We ran DFT (r2SCAN) on Nb2CS MAX phase (space group P63/mmc) and found that its bare conduction-electron plasma energy Ep is 4.95 eV, its minimum unscreened plasma energy over polarizations is 2.87 eV, its lowest plasmon energy is 22.66 eV, its plasmonic FOM (−Re ε/Im ε) at 633 nm is 0.78, its solar energy absorption of an opaque layer is 35 % and its visible light transmission (VLT) through a 10 nm film is 37 %. When orthorhombic Bi₃LaO₁₆V₄ (space group C222) is calculated with DFT (r2SCAN), the dNN(V–O) is 1.71 Å, the dNN(Bi–O) is 2.37 Å and the dNN(La–O) is 2.46 Å.